Calculated properties

Crystal, Symmetry, Case, Theory, Result
CuAl₆, I4/mmm, -, SOGGA11, density of electronic states g(E) within roughly 0.4 eV on either side of the Fermi level 0.357 states/eV per atom
Sr₂Pt₃Ga₄Sn, P4̄m2, -, optB88-vdW, density of electronic states g(E) within roughly 0.4 eV on either side of the Fermi level 0.465 states/eV per atom
NbPd₆Zn, P4/mmm, "Nb_Zn⁰ center, 32-atom host supercell", r²SCAN+SOC, density of electronic states g(E) within roughly 0.4 eV on either side of the Fermi level 0.319 states/eV per atom
Sc₄ZrCu, P4/mmm, "Oᵢ⁰ center, 24-atom host supercell", r²SCAN+rVV10, density of electronic states g(E) within roughly 0.4 eV on either side of the Fermi level 1.114 states/eV per atom
Cu₈LiZn₅, C2/m, -, GGA-PBEsol, density of electronic states g(E) within roughly 0.4 eV on either side of the Fermi level 0.270 states/eV per atom; G_VRH 42.60 GPa; VRH-averaged elastic modulus E 115.1 GPa; frequency of the highest optical mode at Γ in the computed cell 434.5 1/cm; excess enthalpy over a mechanical mixture of Immm Cu₄Zn₃ and Immm Cu₄Li₃ -19.80 meV per atom; VRH Poisson's ratio 0.351
ZrPd₂Sn, Fm3̄m, -, SCAN, density of electronic states g(E) within roughly 0.4 eV on either side of the Fermi level 0.420 states/eV per atom
Mn₂Ge, P6₃/mmc, "Si_Ge center, substitution level 1/12", HSE12s, density of electronic states g(E) within roughly 0.4 eV on either side of the Fermi level 0.378 states/eV per atom; spin polarization near the Fermi level -45.63 %; net μ_spin per cell 83.11 μB; maximum local spin moment 3.722 μB
TiNiAg, I4mm, "Zn_Ni center, substitution level 1/9", r²SCAN+rVV10, density of electronic states g(E) within roughly 0.4 eV on either side of the Fermi level 0.483 states/eV per atom